With PBE, we obtain for InAl2N3 in R3, no. 146 a ρ of 4.740 g/cc, a mean NN distance of 1.943 Å, a unit-cell edge length a of 5.665 Å, a cell length c of 15.94 Å and a mean bond length at the In site for 4-fold coordination of 2.134 Å. Calculations on HfGeSi4N8 in Pm, no. 6 with LDA (remark: doubtful: it includes the strain energy of another functional's geometry) yield an alloy formation enthalpy from the Pm parent compounds GeSi2N4 and HfSi2N4 of 21.01 meV atom⁻¹.